Calculated properties

We ran r2SCAN meta-GGA on AlNb(PO4)2(SO4) (Cc) and found that its ⟨V_Bader⟩(Al) is 3.2 Å^3, its ⟨V_Bader⟩(Nb) is 8.9 Å^3, its ⟨V_Bader⟩(P) is 2.8 Å^3, its ⟨V_Bader⟩(S) is 3.3 Å^3 and its ⟨V_Bader⟩(O) is 15.9 Å^3. When ruthenium-99 Mössbauer spectra of LaRuGa4 (Pmma) is calculated with r2SCAN meta-GGA, the δ_IS (Ru, rel. to Ru metal) is -0.36 mm/s, the quadrupole coupling eQV_zz at the Ru site is 0.07 mm/s, the V_zz(Ru) is 0.92 ×10²¹ V/m² and the EFG asymmetry (Ru) is 0.86.